First-principles data

With r2SCAN+SOC, we obtain for n-type carriers in In4 S3 (Pnnm, No. 58) (remark: The undoped crystal's own electrons and holes change the coefficient by 10 μV/K or more up to 10¹⁸ per cm³ at 900 K, and the second set's often at heavier doping and lower temperature too. Those values hang on the gap, and on giving electrons and holes the same relaxation time. r2SCAN usually makes a gap too narrow. HSE06 gives these bands a gap of 1.03 eV) a S at carrier concentration 1e+18 cm⁻³ and T = 600 K of -424 μV/K, a S at carrier concentration 1e+19 cm⁻³ and T = 600 K of -235 μV/K and a S at carrier concentration 1e+20 cm⁻³ and T = 600 K of -115 μV/K.
Calculations on SrCa3O4 (Pm-3m) (at 300 K) with r2SCAN yield a cutoff frequency for 50% of the phonon heat transport in 100 nm grains of 112 cm-1 and a cutoff frequency for 90% of the phonon heat transport in 100 nm grains of 270 cm-1.
Calculations on K2BaTa2O7 (I4/mmm) with r2SCAN (remark: without LO-TO splitting) yield a highest-frequency Γ mode without LO–TO splitting of 818 cm-1.
With r2SCAN+rVV10, we obtain for Dy1 Se2 Tl1 (R-3m, No. 166) (300 K) a cubic-to-harmonic force ratio in percent at classical thermal displacements of 21, a Γ_4ph as a percentage of Γ_total for heat-carrying phonons of 21 and a percentage of lattice thermal conductivity from wave-like tunnelling of 4.
With r2SCAN, we obtain for B4 Ba5 F2 O12 Zn2 (C2/c, No. 15) (remark: without LO-TO splitting) a highest-frequency Γ mode without LO–TO splitting of 1346 cm-1.
Calculations on Hf1 La2 O5 (Pnma, No. 62) with HSE06 yield an electronic dielectric constant of 3.91, a refraction index of 1.98, a Δn of 0.017, a normal-incidence reflectance below the band gap of 0.108 and an electronic polarizability αe of 14.6 Å³ per formula unit.
With r2SCAN+SOC, we obtain for p-type transport in ordered Mg0.5Zn0.5Se (Pmn21, No. 31) a S at carrier concentration 1e+18 cm⁻³ and T = 600 K of 647 μV/K, a S at carrier concentration 1e+19 cm⁻³ and T = 600 K of 450 μV/K, a S at carrier concentration 1e+20 cm⁻³ and T = 600 K of 258 μV/K and a S at carrier concentration 1e+21 cm⁻³ and T = 600 K of 100 μV/K.
Calculations on O2 Pb1 (Pnma, No. 62) (600 K) with r2SCAN yield a cubic-to-harmonic force ratio in percent at classical thermal displacements of 23, a Γ_4ph as a percentage of Γ_total for heat-carrying phonons of 10 and a percentage of lattice thermal conductivity from wave-like tunnelling of 21.
With r2SCAN, we obtain for In4 La1 Ni1 (Cmcm, No. 63) a dω_max/dP of 4.9 cm-1/GPa, a Grüneisen constant of the highest-frequency vibration of 1.61, a minimum phonon Gruneisen parameter with a low-frequency cutoff of 50 cm-1 of 1.2 and a bulk modulus B of 71 GPa.
Calculations on CuInSnS4 thiospinel (Imma, No. 74) (300 K) with r2SCAN yield a frequency at 50% cumulative lattice thermal conductivity of 37 cm-1 and a frequency at 90% cumulative lattice thermal conductivity of 106 cm-1.
Calculations on p-type transport in Rb1 S2 Sc1 (R-3m, No. 166) with r2SCAN+SOC yield a S at carrier concentration 1e+18 cm⁻³ and T = 300 K of 528 μV/K, a S at carrier concentration 1e+19 cm⁻³ and T = 300 K of 335 μV/K, a S at carrier concentration 1e+20 cm⁻³ and T = 300 K of 172 μV/K and a S at carrier concentration 1e+21 cm⁻³ and T = 300 K of 41 μV/K.
Calculations on Ag2Cu2O3 (I41/amd) (at 600 K) with r2SCAN yield an intragranular κ_lat along the a axis (grain size 100 nm) of 2.6 W/m-K, a single-grain lattice thermal conductivity κl (b axis, 100 nm grain) of 2.6 W/m-K and a κL along c in a single 100 nm grain of 2.1 W/m-K.
With r2SCAN+rVV10, we obtain for Br4 Cl2 K2 Nb1 (C2/m, No. 12) a net magnetic moment μ of 0.00 μB/atom.
With r2SCAN+U, we obtain for Ni1 O6 Pt3 (Cmmm, No. 65) (remark: has imaginary modes) a lowest phonon frequency ω_min (imaginary shown as negative) of -69 cm-1 and a max. phonon frequency of 789 cm-1.
With HSE06+SOC, we obtain for n-type carriers in Ga1 In1 S3 Te1 Zn1 (P1, No. 1) a S at carrier concentration 1e+18 cm⁻³ and T = 900 K of -461 μV/K, a S at carrier concentration 1e+19 cm⁻³ and T = 900 K of -269 μV/K and a S at carrier concentration 1e+20 cm⁻³ and T = 900 K of -126 μV/K.
Calculations on Ca1 O3 Zr1 (R3c, No. 161) (300 K) with r2SCAN yield a cubic-to-harmonic force ratio in percent at classical thermal displacements of 15, a Γ_4ph as a percentage of Γ_total for heat-carrying phonons of 4 and a percentage of lattice thermal conductivity from wave-like tunnelling of 5.